LaRuSnH (Pnma), (001) surface / r2SCAN (remark: on (001), next to La, Ru and Sn) / dissociative chemisorption energy of N2 with fragments on neighbouring sites at the r²SCAN level: -0.80 eV
Sr2Ir5Ga2 (R-3m), (0001) facet / r2SCAN (remark: on (0001), next to Ir) / dissociative chemisorption energy of N2 with fragments on neighbouring sites at the r²SCAN level: -2.29 eV
V8S7 (Pm), (010) surface / r2SCAN (remark: on (010), next to V) / dissociative chemisorption energy of N2 with fragments on neighbouring sites at the r²SCAN level: -4.03 eV
Pr2Os3 (Immm), (001) surface / r2SCAN (remark: on (001), next to Os and Pr) / dissociative chemisorption energy of N2 with fragments on neighbouring sites at the r²SCAN level: -1.45 eV